| Compound | Symmetry | Method | Remark | Result |
|---|---|---|---|---|
| RhNb₃ | Fm-3m | DFT (PBEsol) | - | formation enthalpy -0.22 eV per atom |
| Zn₆CuFe | P4/mmm | r2SCAN meta-GGA | not the ground state | V/N 13.1 A^3/atom |